Computed values

formula	symmetry	case	theory	remark	result
monoclinic HfO2	P21/c	O-site vacancy neighboring a Nb substitutional on Hf (V_O–Nb_Hf), charge 0, spin 1/2, on the O site with 4 Hf at a mean 2.20 Å, about C1 symmetry, nucleus: Hf with 6 O at 2.03 to 2.24 Å, 3.41 Å from the atom with the most spin	r2SCAN on HSE06 geometries	-	Voronoi spin population of the atom 0.005 electrons
reaction NO* → N* + O* on Si/Ti-terminated C54-TiSi2(131) (axes a < b < c)	-	-	harmonic transition-state theory on r2SCAN+rVV10//rev-vdW-DF2	the same calculation in rev-vdW-DF2 missed its lab check on barriers	log₁₀ of the forward rate constant k_f (s⁻¹) at 200 °C 8.4; log₁₀ of the forward rate constant k_f (s⁻¹) at 300 °C 9.2; log₁₀ of the forward rate constant k_f (s⁻¹) at 400 °C 9.8; log10 of the site-normalized backward rate constant in s⁻¹ at unit coverages, 300 °C -20.5
wurtzite CdS (P6₃mc) containing 1.2×10²¹ cm⁻³ of In on the Cd site (6.25% substitution)	-	ordered doping with neutral centers, lattice parameters constrained to undoped r2SCAN+rVV10 values, excluding spin-orbit coupling	r2SCAN	the same calculation in HSE06 missed its lab check	calculated dopant-induced band-gap change ΔE_g between host-derived band edges -0.179 eV
iridium (100) surface, bare before adsorption, with 3.4 × 10¹⁴ Cl atoms/cm² adsorbed	-	reaction 1/2 Cl2(g) → Cl(surface), 1.18 nm² surface cell	RPBE//r2SCAN+rVV10	r2SCAN+rVV10 missed its lab check	coverage-averaged reaction energy, 0 → this coverage -1.59 eV; incremental reaction energy, averaged from 0.9 per nm² up to this coverage -1.59 eV
diamond-cubic Ge	-	substitutional Sb neighboring substitutional Al (Sb_Ge–Al_Ge), at the measured lattice, charge 0, atom: Sb with 3 Ge at 2.61 Å and 1 Al at 2.63 Å, part of the defect	HSE06 ΔSCF on r2SCAN geometries	such values missed their lab check, which had only other elements; one k-point can split like atoms by about 0.3 eV	Sb 3d core-level binding energy shift relative to substitutional Sb on the Ge site in charge state +1 -0.48 eV
Mn substituting for Sc at the coincidence interface of Al3Sc(111) with Ti-terminated TiN(111)	-	one solute atom per 0.87 nm², matched at 1:4 surface cells, rotated by 0°, TiN strained by -3.4% and -3.4%	r2SCAN	not checked against measurements; an idealized interface, with no sites tried inside the TiN; the conductor would break within itself first	ΔE_seg (substitutional site in bulk Al3Sc → TiN fracture surface, < 0 if bound) 1.26 eV
HfZrO4	Pc	vacancy of O next to a vacancy of O, on the O site with 2 Hf + 1 Zr neighbours at a mean 2.11 Å and the O site with 2 Hf + 2 Zr neighbours at a mean 2.19 Å, net spin 1 μB at charge -1 and 0 μB at charge -2, in a metastable form at charge -1	HSE06	one charge is never the lowest (negative U)	mass-weighted atomic displacement between the relaxed -1 and -2 charge states 5.03 amu^½ Å; largest shift in atomic position between the relaxed -1 and -2 charge states 0.45 Å
(Mg, Hf) co-doped layered hexagonal AlN with 16.7% Mg and 16.7% Hf on the cation sites, layers held flat	-	Al32Mg8Hf8N48 SQS supercell, one configuration, coherent with wurtzite (0001) at -3% biaxial strain	r2SCAN+rVV10	not checked against measurements	total energy relative to the wurtzite-structure film 484.6 meV per formula unit